compound, symmetry, case, method, defect formation energy at the valence band maximum (q = +1) [eV], defect formation energy at the valence band maximum (q = 0) [eV], defect formation energy at the valence band maximum (q = -1) [eV]
Cu2MgTiS4, "I-42m, tetragonal", "hydrogen interstitial, under the most favorable growth conditions for the defect", r2SCAN with HSE06 band edges, 0.52, 1.98, 3.12